Simulation summary

Compound  Space group  System  Method  Remark  Result  experiment
HfTi2Cu4Si4  Imm2  -  r2SCAN meta-GGA  -  formation energy per atom -0.47 eV per atom  -
Sr₂Mg₅Si₃  P4mm  neutral V_Si defect (site 2 of 3), 30-atom host supercell, chemical potentials taken from the elemental phases  HSE06 hybrid DFT  doubtful: it includes the strain energy of another functional's geometry  formation energy 1.42 eV  -
Ti2Cu3Al  Cmmm  (100) surface, 4.1 Å film  r2SCAN meta-GGA  -  total magnetic moment per atom 0.52 μB per atom  -
Ba₄Zn₂In  R-3m  (10-11) surface plane, d_slab = 4.9 Å  vdW-DF  -  DOS near E_F (about ±0.2 eV) 1.157 states/eV per atom  -
CaPt₂AuO₆  C2/m  C_O defect (3-fold site), 1 of 18 replaced  DFT (PBEsol)  -  unit-cell edge length a 7.219 Å; cell parameter along the b axis 10.25 Å; c-axis length 3.301 Å; average distance from the impurity site to the 3 nearest atoms 1.946 Å; relative change in mean atomic volume 0.264 %  -
Ge3SiC2  P1  -  MACE-MPA-0 (machine-learned potential)  -  V/N 14.9 Å³/atom  -
Fe₃Pt₂Pd  -  (101)-oriented film, ~10 Å slab cut parallel to {301} of the tetragonal parent structure, with Co occupying the outermost Pt sites  HSE06 hybrid DFT  -  total magnetic moment per atom 1.94 μB per atom  -
cesium bromodiiodide  Pnma  (001) surface plane, d_slab = 14.5 Å  HSEsol  -  ionization potential 6.73 eV  -
Sc5HfZn6  -  (010) film, about 14 Å thick ({110} on the underlying cubic axes), with Lu for the outermost Sc  DFT (PBEsol)  -  average distance from each atom to its closest neighbor 2.833 Å; vertical height h between the lowest and highest atoms 12.05 Å; distance from a substituent to the closest unsubstituted atom of the slab 2.846 Å  -
La₁₀In₃Sb₃  P-62m  neutral V_In defect, calculated in a cell of 32 atoms  HSE06 hybrid DFT  -  DOS near E_F (about ±0.4 eV) 0.829 states/eV per atom  -
IrRhGe₄  I4₁/amd  (100) surface plane, d_slab = 8.3 Å  DFT (PBEsol)  -  E_vac − E_F 4.73 eV  -
VCo₂Si₃  R3m  Mn_Co defect (next to 5 Si and 3 V), 1 of 8 replaced  DFT (PBEsol)  -  substitution energy E_sub 1.29 eV  -
Hf₂O  Pnnm  -  HSEsol  -  DOS near E_F (about ±0.4 eV) 0.234 states/eV per atom  -
Sr₃PbO₄  Pm-3m  -  SCAN  -  electron band mass 0.32 m0  -
ordered W₀.₄Mo₀.₆S₀.₈Se₁.₂  Cm  2D form, number of layers: 1  r2SCAN+D3(BJ)  -  formation energy per atom -0.75 eV per atom  -
FeIr3  P4/mmm, #123  bismuth substitutional on iridium (site 2 of 2), 1 in 24  PBEsol+SOC  -  DOS near E_F (about ±0.4 eV) 1.093 states/eV per atom; largest local spin magnetic moment μ_spin 2.403 μB; highest atom-resolved orbital moment m_L in absolute value 0.103 μB  -
LaZr₂CrN₄  P2₁/m  P_N defect (next to 1 Cr), 1 of 16 replaced  vdW-DF-cx  -  DOS near E_F (about ±0.4 eV) 0.498 states/eV per atom; spin polarisation of the electronic states near the Fermi level 1.96 %; cell spin magnetic moment 2.07 μB; largest local spin magnetic moment μ_spin 1.321 μB  -
NbV₅W₄  P4/mmm  (110) surface plane, d_slab = 6.5 Å  HSE06 hybrid DFT  doubtful: it includes the strain energy of another functional's geometry  γ_surf 3.17 J/m^2  -
SnGe₈Si₃  C2  Pb_Ge defect (site 4 of 5), 1 of 24 replaced  DFT (PBEsol)  -  calculated HOMO-LUMO gap 0.060 eV  -
cinnabar (mercury sulfide)  P3₂21  -  HSE06+D3  -  unit-cell edge length a 4.280 Å; c-axis length 9.620 Å  a = 4.15, c = 9.51 Å (cinnabar)
Y2In2SeS5  Cm  -  HSE06+D3  -  average Se nearest-neighbor distance 2.753 Å; average S nearest-neighbor distance 2.494 Å  -
ScZnIn₂  Cmcm  neutral V_In defect, calculated in a cell of 32 atoms  HSE06 hybrid DFT  -  DOS near E_F (about ±0.4 eV) 0.386 states/eV per atom  -
cadmium hexafluorozirconate  Fm-3m  neutral V_Zr defect, 32-atom host supercell, chemical potentials taken from the elemental phases  DFT (PBEsol)  -  formation energy 22.91 eV  -
Bi₄SeS₂  C2/m  -  HSE06+D3(BJ)  -  calculated band gap 0.00 eV  -